DFT results

chlorinated monoclinic HfO$_{2}$($\bar{1}$11) with 2.3 terminal and 6.9 bridging Cl per nm², recoil ejection of O from the surface, 50° off-normal (outward) kick at a random open azimuth to the O with 3 O-Hf bonds to the surface, height 2.20 Å below the highest atom, 14.02 eV, one trajectory, 1.31 nm² cell, 0 K; r²SCAN molecular dynamics (remark: may be off, as the trajectory didn't conserve energy well); mag. moment on the O (atomic spheres, 6.41 fs) 0.00 μB; mag. moment on the O (atomic spheres, 12.99 fs) 0.00 μB; mag. moment on the O (atomic spheres, 22.59 fs) 0.00 μB; mag. moment on the O (atomic spheres, 36 fs) 0.00 μB; mag. moment on the O (atomic spheres, 49.25 fs) 0.00 μB; mag. moment on the O (atomic spheres, 69.83 fs) 0.00 μB